{"formula": "amorphous MoO₃ with 4.1 × 10¹⁴ OH/cm² (model of Mo native oxide)", "case": "reaction [C2H5O]* + MoCl5 → Cl* + [C2H5O]MoCl4 at a full inhibitor layer of ethanol (bound by EtOH + OH* → C2H5O* + H2O; 3.4 per nm²), less one molecule per cell,, 1.46 nm² cell, gas at 10 Pa", "xc": "transition-state theory on HSE06-D3(BJ)//r2SCAN+rVV10", "remark": "not checked against measurements; one patch of a glass that a learned potential made; with estimated vibrations", "log10 of the first-order rate constant for reaction of the adsorbed species, in s⁻¹, at 400 °C": 8.7}